Calculations on Al4CdAs4Se (space group I-4, No. 82) with HSE06+D3 yield a calculated least direct gap of 2.54 eV, a calculated band gap with spin-orbit coupling of 2.23 eV, a density of 4.32 g/cm³ and an energy above competing phases of 58 meV/atom.
With hybrid DFT (HSE06), we obtain for MgCa2TeO6 (space group P21/c, No. 14) a calculated least direct gap of 5.42 eV.
Calculations on ZnCdMg2Se4 (space group I-42m, No. 121) with hybrid DFT (HSE06) yield a calculated least direct gap of 2.65 eV, a calculated band gap with spin-orbit coupling of 2.51 eV, a density of 4.31 g/cm³ and an energy above competing phases of 9 meV/atom.
With hybrid DFT (HSE06), we obtain for CdBaO2 (space group Pnma, No. 62) a calculated least direct gap of 2.37 eV.